According to r2SCAN+rVV10, (cyclopentadienyl)tris(dimethylamido)hafnium adsorbed on a full inhibitor layer of trimethoxy(phenyl)silane (bound by SiPh(OMe)3 + H* → SiC8H11O2* + CH4O; 2.1 per nm²), less one molecule per cell, on amorphous SiO$_2$ with 4.1 OH per 100 Å² of surface (surface cell area 1.45 nm²) (remark: one patch of a glass that a learned potential made; the reference layer relaxed to a lower form; the slab has a lower form) has a closest approach of the molecule's H to any surface Si atom of 3.03 Å, a precursor Hf height above the top non-hydrogen atom of the undisturbed layer of -1.1 Å and a Bader charge of the adsorbate of 0.02 e.
According to r2SCAN+rVV10, SiH4 adsorbed on bare Si$_{0.5}$Ge$_{0.5}$(100) slab whose surface dimers are buckled with p(2×2) periodicity (surface cell area 1.22 nm²) (remark: one random arrangement of the alloy) has a closest approach of the molecule's H to any surface Si atom of 1.81 Å and a maximum relative elongation of the molecule's Si–H bonds on adsorption of 6 %.